First-principles data

GeNbTa (space group I4/mmm, No. 139)
functional: r²SCAN
bulk modulus B: 184 GPa

MoNb$_{10}$ (space group C2/m, No. 12)
functional: GGA-PBEsol
bulk modulus B: 190 GPa

Se$_4$TeZn$_5$ (space group R3m, No. 160)
functional: Stillinger-Weber (force field)
bulk modulus B: 74 GPa

Fe$_2$NiSn (space group P4/mmm, No. 123)
functional: MACE-MPA-0 (machine-learned potential)
bulk modulus B: 145 GPa

Mn2Ir4GaAl (space group P4/mmm)
functional: r²SCAN+rVV10
bulk modulus B: 247 GPa

MnCo2In3 (space group P4/mmm)
functional: MACE-MPA-0 (machine-learned potential)
bulk modulus B: 104 GPa

platinum monogermanide (space group P6$_3$/mmc, No. 194)
functional: PET-OMat-S (machine-learned potential)
bulk modulus B: 127 GPa

AsBrSr$_2$ (space group R$\bar{3}$m, No. 166)
functional: r²SCAN
bulk modulus B: 30 GPa